Calculated properties

Calculations on the In₃Se₂S₂(001) surface [C2/m] (6.6 Å thick layer) with HSE06 yield a computed energy band gap of 0.0 eV. Calculations on the TaW₅(100) surface [C2/m] (9.5 Å thick layer) with HSE06 yield an average DOS within approximately ±0.2 eV of the Fermi level of 0.576 states/eV per atom. With WC, we obtain for the MgZr₂Rh(110) surface [P4mm] (9.1 Å thick layer) (remark: doubtful: it includes the strain energy of another functional's geometry) a surface energy of 1.8 J/m2. With PBEsol, we obtain for ordered Sc₀.₂In₀.₂Ga₀.₂Al₀.₄N [C222₁] (remark: doubtful: it relaxed to a cell whose proportions differ from the given one's by over 8%) a ΔEf of -1.0 eV atom⁻¹. Calculations on the V_Pd[0] defect (11-fold site) in Pd₅AuAs [P4/mmm] (simulation box of 28 atoms) with HSE06 yield an average DOS within approximately ±0.4 eV of the Fermi level of 0.366 states/eV per atom. Calculations on Nb₂Cr₃Co [R-3m] with optB86b-vdW yield an average DOS within approximately ±0.4 eV of the Fermi level of 1.377 states/eV per atom. With r2SCAN, we obtain for Se substituting for Sb in NaHgPbSb [F-43m] (1 in 8) a ΔE_sub of -0.6 eV. Calculations on a sheet of ZnMoF6 with r2SCAN yield a computed largest spacing between adjacent energy levels near the Fermi level of 2.707 eV and a computed HOMO-LUMO gap of 0.586 eV. With HSE06, we obtain for the SrSnTeO₆(11-20) surface [P312] (10.7 Å thick layer) an ionization energy of 7.9 eV. With HSE06, we obtain for Pb3Sn2SeTe4 [Imm2] a cell volume per atom of 33 A^3/atom. Calculations on Ba substituting for Sr (14-fold site) in Sr10Si10O [C2/m] (1 in 20) with r²SCAN+D3(BJ)+SOC yield an average DOS within approximately ±0.4 eV of the Fermi level of 0.283 states/eV per atom. Calculations on the N_O defect (next to 3 Ge) in TiGeO₄ [Pmmm] (3.12% N doping) with r²SCAN+D3(BJ) yield a net μ_spin per cell of 1 Bohr magnetons and a maximum site-projected spin moment of 0.745 Bohr magnetons. Calculations on Cs₂Cu₂CrTe₄ [C2/m] with SevenNet-0 (machine-learned potential) yield a ΔEf of -0.5 eV atom⁻¹. Calculations on BiTeCl [P6₃mc] with PET-OMAD-S+D3(BJ) (machine-learned potential) yield a cell volume per atom of 30 A^3/atom. Calculations on the YTi₂Rh₃(101) surface [P4/mmm] (8.8 Å thick layer) with MS-PBEl yield an average DOS within approximately ±0.2 eV of the Fermi level of 0.749 states/eV per atom. Calculations on the (110) surface of MgLa2Al [P4/mmm] (10.7 Å film) with r²SCAN+D3(BJ)-ATM yield a surface energy of 1.0 J/m2. With LDA, we obtain for YMoN₃ [P2₁/m] (remark: doubtful) a directionally averaged hole effective mass (harmonic mean) of 0.717 mₑ. Calculations on Sr₄Zn₄Bi₃AsF₄ [I4mm] with PBEsol yield a ΔEf of -1.7 eV atom⁻¹. Calculations on the W_Cd defect in zinc blende CdTe (1 in every 16 substituted) with HSE06 (remark: doubtful: the k-mesh, or the interpolation on it, may be too coarse) yield a net μ_spin per cell of 2 Bohr magnetons and a maximum site-projected spin moment of 1.540 Bohr magnetons. With r2SCAN, we obtain for the (101) surface of Mg4Au5Al [P4/mmm] (12.7 Å film) a computed energy band gap of 0.0 eV. With HSE06, we obtain for the (110) surface of KIn2ClBr2 [I4/mmm] (9.6 Å film) a computed direct band gap of 2.629 eV. Calculations on Sb₆Se₆TeS₂ [Cm] with HSE06+D3 yield a volumetric mass density of 5.625 g cm⁻³, an average nearest-neighbour interatomic distance of 2.690 Å, a lattice parameter a of 6.948 Å, a b of 12.04 Å, a unit-cell edge length c of 10.12 Å and a β angle of the conventional unit cell of 103.1 degrees. Calculations on Re substituting for Mo in MoPt2Cu [P4/mmm] (1 in 8) with OFR2 (remark: doubtful: it includes the strain energy of another functional's geometry) yield a ΔE_sub of 0.4 eV. With HSE06, we obtain for a neutral Ti vacancy in Ti4NbN4 [I4/m] (36-atom cell, from the pure elements) (remark: doubtful: it includes the strain energy of another functional's geometry) a defect formation enthalpy ΔHf of 3.9 eV. Calculations on a 2D slab of HfSeH₂ [R-3m] (2-layer) with HSE06+D3 yield an E_vac − E_CBM of 4.6 eV. With HSE06, we obtain for Ga substituting for Zn (site 2 of 2) in MgSnZn2O4 [Cm] (1 in 8) (remark: doubtful: it includes the strain energy of another functional's geometry) a ΔE_sub of -0.7 eV. With PET-OMAD-S (machine-learned potential), we obtain for Hf substituting for Ta (12-fold site) in Ta7Cu6 [R-3m] (1 in 28) a ΔE_sub of 0.0 eV. With r²SCAN+D3(BJ)-ATM, we obtain for Mg4Zn3 [P63/m] a cell volume per atom of 18 A^3/atom. Calculations on the zircon-type ScVO₄(110) surface [I4₁/amd] (4.8 Å thick layer) with PBEsol yield a surface energy of 0.8 J/m2. Calculations on Sb4SiSe2S6 [R3m] with PBEsol+D3 yield a ΔEf of -0.4 eV atom⁻¹. With LDA, we obtain for BaAl₂Sn₂ [I4/mmm] an average DOS within approximately ±0.4 eV of the Fermi level of 0.349 states/eV per atom. Calculations on the V_Ga[0] defect in Ti₂Ga [I4/mmm] (simulation box of 27 atoms) with HSE06 yield an average DOS within approximately ±0.4 eV of the Fermi level of 0.324 states/eV per atom.